DFT results

- pair of neutral As and Rb atoms in vacuum, lowest electronic state found, the interaction energy over the bare nuclei's repulsion: scalar-relativistic r²SCAN (remark: not checked against measurements) ratio of the interatomic potential to the unscreened nuclear Coulomb repulsion at 2.2 Å 0.000190, ratio of the interatomic potential to the unscreened nuclear Coulomb repulsion at 2.4 Å 2.45e-05, ratio of the interatomic potential to the unscreened nuclear Coulomb repulsion at 2.6 Å -8.61e-05, ratio of the interatomic potential to the unscreened nuclear Coulomb repulsion at 2.8 Å -0.000148
- pair of neutral V and Cr atoms in vacuum, lowest electronic state found, the interaction energy over the bare nuclei's repulsion: scalar-relativistic r²SCAN (remark: not checked against measurements; r2SCAN's free V atom has a configuration that isn't the lowest in CCSD(T)) ratio of the interatomic potential to the unscreened nuclear Coulomb repulsion at 1.4 Å 0.000290, ratio of the interatomic potential to the unscreened nuclear Coulomb repulsion at 1.5 Å 4.46e-05, ratio of the interatomic potential to the unscreened nuclear Coulomb repulsion at 1.6 Å -0.000126, ratio of the interatomic potential to the unscreened nuclear Coulomb repulsion at 1.8 Å -0.000238
- pair of neutral Cl and Hf atoms in vacuum, lowest electronic state found, the interaction energy over the bare nuclei's repulsion: scalar-relativistic r²SCAN (remark: not checked against measurements; lacks spin-orbit coupling, which matters here) ratio of the interatomic potential to the unscreened nuclear Coulomb repulsion at 1.6 Å 0.000525, ratio of the interatomic potential to the unscreened nuclear Coulomb repulsion at 1.8 Å -0.000125, ratio of the interatomic potential to the unscreened nuclear Coulomb repulsion at 2 Å -0.000470
- pair of neutral As and In atoms in vacuum, lowest electronic state found, the interaction energy over the bare nuclei's repulsion: scalar-relativistic r²SCAN (remark: not checked against measurements) ratio of the interatomic potential to the unscreened nuclear Coulomb repulsion at 2.2 Å -0.000109, ratio of the interatomic potential to the unscreened nuclear Coulomb repulsion at 2.4 Å -0.000175
- homonuclear pair of neutral tin atoms in isolation, lowest electronic state found, the interaction energy over the bare nuclei's repulsion: scalar-relativistic r²SCAN (remark: not checked against measurements) ratio of the interatomic potential to the unscreened nuclear Coulomb repulsion at 0.35 Å 0.0903, ratio of the interatomic potential to the unscreened nuclear Coulomb repulsion at 0.4 Å 0.0718, ratio of the interatomic potential to the unscreened nuclear Coulomb repulsion at 0.45 Å 0.0587, ratio of the interatomic potential to the unscreened nuclear Coulomb repulsion at 0.5 Å 0.0486, ratio of the interatomic potential to the unscreened nuclear Coulomb repulsion at 0.6 Å 0.0331, ratio of the interatomic potential to the unscreened nuclear Coulomb repulsion at 0.7 Å 0.0224
- pair of neutral Cr and Kr atoms in vacuum, lowest electronic state found, the interaction energy over the bare nuclei's repulsion: scalar-relativistic r²SCAN (remark: not checked against measurements) ratio of the interatomic potential to the unscreened nuclear Coulomb repulsion at 0.25 Å 0.182, ratio of the interatomic potential to the unscreened nuclear Coulomb repulsion at 0.3 Å 0.144, ratio of the interatomic potential to the unscreened nuclear Coulomb repulsion at 0.35 Å 0.115, ratio of the interatomic potential to the unscreened nuclear Coulomb repulsion at 0.4 Å 0.0897, ratio of the interatomic potential to the unscreened nuclear Coulomb repulsion at 0.45 Å 0.0711, ratio of the interatomic potential to the unscreened nuclear Coulomb repulsion at 0.5 Å 0.0576
- pair of neutral Li and Rh atoms in vacuum, lowest electronic state found, the interaction energy over the bare nuclei's repulsion: scalar-relativistic r²SCAN (remark: not checked against measurements) ratio of the interatomic potential to the unscreened nuclear Coulomb repulsion at 0.35 Å 0.145, ratio of the interatomic potential to the unscreened nuclear Coulomb repulsion at 0.4 Å 0.116, ratio of the interatomic potential to the unscreened nuclear Coulomb repulsion at 0.45 Å 0.0937, ratio of the interatomic potential to the unscreened nuclear Coulomb repulsion at 0.5 Å 0.0760, ratio of the interatomic potential to the unscreened nuclear Coulomb repulsion at 0.6 Å 0.0513, ratio of the interatomic potential to the unscreened nuclear Coulomb repulsion at 0.7 Å 0.0354
- pair of neutral Sr and Ag atoms in vacuum, lowest electronic state found, the interaction energy over the bare nuclei's repulsion: scalar-relativistic r²SCAN (remark: not checked against measurements) ratio of the interatomic potential to the unscreened nuclear Coulomb repulsion at 0.7 Å 0.0243, ratio of the interatomic potential to the unscreened nuclear Coulomb repulsion at 0.8 Å 0.0168, ratio of the interatomic potential to the unscreened nuclear Coulomb repulsion at 0.9 Å 0.0114, ratio of the interatomic potential to the unscreened nuclear Coulomb repulsion at 1 Å 0.00782, ratio of the interatomic potential to the unscreened nuclear Coulomb repulsion at 1.1 Å 0.00545, ratio of the interatomic potential to the unscreened nuclear Coulomb repulsion at 1.2 Å 0.00384
- pair of neutral Rh and Bi atoms in vacuum, lowest electronic state found, the interaction energy over the bare nuclei's repulsion: scalar-relativistic r²SCAN (remark: not checked against measurements; lacks spin-orbit coupling, which matters here) ratio of the interatomic potential to the unscreened nuclear Coulomb repulsion at 1.2 Å 0.00301, ratio of the interatomic potential to the unscreened nuclear Coulomb repulsion at 1.3 Å 0.00211, ratio of the interatomic potential to the unscreened nuclear Coulomb repulsion at 1.4 Å 0.00147, ratio of the interatomic potential to the unscreened nuclear Coulomb repulsion at 1.5 Å 0.000997, ratio of the interatomic potential to the unscreened nuclear Coulomb repulsion at 1.6 Å 0.000651, ratio of the interatomic potential to the unscreened nuclear Coulomb repulsion at 1.8 Å 0.000228
- an isolated pair of neutral Na and Cr atoms, lowest electronic state found, the interaction energy over the bare nuclei's repulsion: scalar-relativistic r²SCAN (remark: not checked against measurements) ratio of the interatomic potential to the unscreened nuclear Coulomb repulsion at 1 Å 0.0150, ratio of the interatomic potential to the unscreened nuclear Coulomb repulsion at 1.1 Å 0.0108, ratio of the interatomic potential to the unscreened nuclear Coulomb repulsion at 1.2 Å 0.00778, ratio of the interatomic potential to the unscreened nuclear Coulomb repulsion at 1.3 Å 0.00553, ratio of the interatomic potential to the unscreened nuclear Coulomb repulsion at 1.4 Å 0.00397, ratio of the interatomic potential to the unscreened nuclear Coulomb repulsion at 1.5 Å 0.00289
- an isolated pair of neutral Al and Bi atoms, lowest electronic state found, the interaction energy over the bare nuclei's repulsion: scalar-relativistic r²SCAN (remark: not checked against measurements; lacks spin-orbit coupling, which matters here) ratio of the interatomic potential to the unscreened nuclear Coulomb repulsion at 1.6 Å 0.00117, ratio of the interatomic potential to the unscreened nuclear Coulomb repulsion at 1.8 Å 0.000484, ratio of the interatomic potential to the unscreened nuclear Coulomb repulsion at 2 Å 0.000107, ratio of the interatomic potential to the unscreened nuclear Coulomb repulsion at 2.2 Å -0.000115, ratio of the interatomic potential to the unscreened nuclear Coulomb repulsion at 2.4 Å -0.000242
- pair of neutral Tc and In atoms in vacuum, lowest electronic state found, the interaction energy over the bare nuclei's repulsion: scalar-relativistic r²SCAN (remark: not checked against measurements; r2SCAN's free Tc atom has a configuration that isn't the lowest in CCSD(T)) ratio of the interatomic potential to the unscreened nuclear Coulomb repulsion at 1.8 Å 0.000407, ratio of the interatomic potential to the unscreened nuclear Coulomb repulsion at 2 Å 9.21e-05, ratio of the interatomic potential to the unscreened nuclear Coulomb repulsion at 2.2 Å -6.21e-05, ratio of the interatomic potential to the unscreened nuclear Coulomb repulsion at 2.4 Å -0.000127
- pair of neutral Al and Zn atoms in vacuum, lowest electronic state found, the interaction energy over the bare nuclei's repulsion: scalar-relativistic r²SCAN (remark: not checked against measurements) ratio of the interatomic potential to the unscreened nuclear Coulomb repulsion at 0.2 Å 0.265, ratio of the interatomic potential to the unscreened nuclear Coulomb repulsion at 0.25 Å 0.210, ratio of the interatomic potential to the unscreened nuclear Coulomb repulsion at 0.3 Å 0.165, ratio of the interatomic potential to the unscreened nuclear Coulomb repulsion at 0.35 Å 0.130, ratio of the interatomic potential to the unscreened nuclear Coulomb repulsion at 0.4 Å 0.104, ratio of the interatomic potential to the unscreened nuclear Coulomb repulsion at 0.45 Å 0.0836
- an isolated pair of neutral V and I atoms, lowest electronic state found, the interaction energy over the bare nuclei's repulsion: scalar-relativistic r²SCAN (remark: not checked against measurements) ratio of the interatomic potential to the unscreened nuclear Coulomb repulsion at 0.3 Å 0.133, ratio of the interatomic potential to the unscreened nuclear Coulomb repulsion at 0.35 Å 0.105, ratio of the interatomic potential to the unscreened nuclear Coulomb repulsion at 0.4 Å 0.0846, ratio of the interatomic potential to the unscreened nuclear Coulomb repulsion at 0.45 Å 0.0692, ratio of the interatomic potential to the unscreened nuclear Coulomb repulsion at 0.5 Å 0.0566, ratio of the interatomic potential to the unscreened nuclear Coulomb repulsion at 0.6 Å 0.0371
- an isolated pair of neutral Al and Sc atoms, lowest electronic state found, the interaction energy over the bare nuclei's repulsion: scalar-relativistic r²SCAN (remark: not checked against measurements) ratio of the interatomic potential to the unscreened nuclear Coulomb repulsion at 1 Å 0.0189, ratio of the interatomic potential to the unscreened nuclear Coulomb repulsion at 1.1 Å 0.0137, ratio of the interatomic potential to the unscreened nuclear Coulomb repulsion at 1.2 Å 0.00962, ratio of the interatomic potential to the unscreened nuclear Coulomb repulsion at 1.3 Å 0.00677, ratio of the interatomic potential to the unscreened nuclear Coulomb repulsion at 1.4 Å 0.00480, ratio of the interatomic potential to the unscreened nuclear Coulomb repulsion at 1.5 Å 0.00343
- homonuclear pair of neutral sulfur atoms in isolation, lowest electronic state found, the interaction energy over the bare nuclei's repulsion: scalar-relativistic r²SCAN (remark: not checked against measurements) ratio of the interatomic potential to the unscreened nuclear Coulomb repulsion at 1.6 Å -0.00111, ratio of the interatomic potential to the unscreened nuclear Coulomb repulsion at 1.8 Å -0.00227
- an isolated pair of neutral Se and Ta atoms, lowest electronic state found, the interaction energy over the bare nuclei's repulsion: scalar-relativistic r²SCAN (remark: not checked against measurements; lacks spin-orbit coupling, which matters here) ratio of the interatomic potential to the unscreened nuclear Coulomb repulsion at 1.6 Å 0.000416, ratio of the interatomic potential to the unscreened nuclear Coulomb repulsion at 1.8 Å -1.62e-05, ratio of the interatomic potential to the unscreened nuclear Coulomb repulsion at 2 Å -0.000231
- an isolated pair of neutral Ge and Hg atoms, lowest electronic state found, the interaction energy over the bare nuclei's repulsion: scalar-relativistic r²SCAN (remark: not checked against measurements) ratio of the interatomic potential to the unscreened nuclear Coulomb repulsion at 0.35 Å 0.0839, ratio of the interatomic potential to the unscreened nuclear Coulomb repulsion at 0.4 Å 0.0659, ratio of the interatomic potential to the unscreened nuclear Coulomb repulsion at 0.45 Å 0.0524, ratio of the interatomic potential to the unscreened nuclear Coulomb repulsion at 0.5 Å 0.0417, ratio of the interatomic potential to the unscreened nuclear Coulomb repulsion at 0.6 Å 0.0263, ratio of the interatomic potential to the unscreened nuclear Coulomb repulsion at 0.7 Å 0.0173
- an isolated pair of neutral Be and Cs atoms, lowest electronic state found, the interaction energy over the bare nuclei's repulsion: scalar-relativistic r²SCAN (remark: not checked against measurements) ratio of the interatomic potential to the unscreened nuclear Coulomb repulsion at 0.125 Å 0.395, ratio of the interatomic potential to the unscreened nuclear Coulomb repulsion at 0.15 Å 0.346, ratio of the interatomic potential to the unscreened nuclear Coulomb repulsion at 0.2 Å 0.271, ratio of the interatomic potential to the unscreened nuclear Coulomb repulsion at 0.25 Å 0.213, ratio of the interatomic potential to the unscreened nuclear Coulomb repulsion at 0.3 Å 0.169, ratio of the interatomic potential to the unscreened nuclear Coulomb repulsion at 0.35 Å 0.137
- pair of neutral Ir and Au atoms in vacuum, lowest electronic state found, the interaction energy over the bare nuclei's repulsion: scalar-relativistic r²SCAN (remark: not checked against measurements) ratio of the interatomic potential to the unscreened nuclear Coulomb repulsion at 1 Å 0.00379, ratio of the interatomic potential to the unscreened nuclear Coulomb repulsion at 1.1 Å 0.00259
- an isolated pair of neutral Be and Lu atoms, lowest electronic state found, the interaction energy over the bare nuclei's repulsion: scalar-relativistic r²SCAN (remark: not checked against measurements) ratio of the interatomic potential to the unscreened nuclear Coulomb repulsion at 1.6 Å 0.00162, ratio of the interatomic potential to the unscreened nuclear Coulomb repulsion at 1.8 Å 0.000809, ratio of the interatomic potential to the unscreened nuclear Coulomb repulsion at 2 Å 0.000175, ratio of the interatomic potential to the unscreened nuclear Coulomb repulsion at 2.2 Å -0.000185, ratio of the interatomic potential to the unscreened nuclear Coulomb repulsion at 2.4 Å -0.000370
- pair of neutral Ar and Cd atoms in vacuum, lowest electronic state found, the interaction energy over the bare nuclei's repulsion: scalar-relativistic r²SCAN (remark: not checked against measurements) ratio of the interatomic potential to the unscreened nuclear Coulomb repulsion at 2.2 Å 0.000348, ratio of the interatomic potential to the unscreened nuclear Coulomb repulsion at 2.4 Å 0.000208, ratio of the interatomic potential to the unscreened nuclear Coulomb repulsion at 2.6 Å 0.000124, ratio of the interatomic potential to the unscreened nuclear Coulomb repulsion at 2.8 Å 7.26e-05, ratio of the interatomic potential to the unscreened nuclear Coulomb repulsion at 3 Å 4.13e-05, ratio of the interatomic potential to the unscreened nuclear Coulomb repulsion at 3.25 Å 1.9e-05
- pair of neutral Ne and Os atoms in vacuum, lowest electronic state found, the interaction energy over the bare nuclei's repulsion: scalar-relativistic r²SCAN (remark: not checked against measurements; lacks spin-orbit coupling, which matters here) ratio of the interatomic potential to the unscreened nuclear Coulomb repulsion at 1.5 Å 0.00121, ratio of the interatomic potential to the unscreened nuclear Coulomb repulsion at 1.6 Å 0.000869, ratio of the interatomic potential to the unscreened nuclear Coulomb repulsion at 1.8 Å 0.000432, ratio of the interatomic potential to the unscreened nuclear Coulomb repulsion at 2 Å 0.000214, ratio of the interatomic potential to the unscreened nuclear Coulomb repulsion at 2.2 Å 0.000108, ratio of the interatomic potential to the unscreened nuclear Coulomb repulsion at 2.4 Å 5.43e-05
- an isolated pair of neutral Cl and Lu atoms, lowest electronic state found, the interaction energy over the bare nuclei's repulsion: scalar-relativistic r²SCAN (remark: not checked against measurements) ratio of the interatomic potential to the unscreened nuclear Coulomb repulsion at 1.3 Å 0.00259, ratio of the interatomic potential to the unscreened nuclear Coulomb repulsion at 1.4 Å 0.00173, ratio of the interatomic potential to the unscreened nuclear Coulomb repulsion at 1.5 Å 0.00108, ratio of the interatomic potential to the unscreened nuclear Coulomb repulsion at 1.6 Å 0.000585, ratio of the interatomic potential to the unscreened nuclear Coulomb repulsion at 1.8 Å -9.58e-05, ratio of the interatomic potential to the unscreened nuclear Coulomb repulsion at 2 Å -0.000482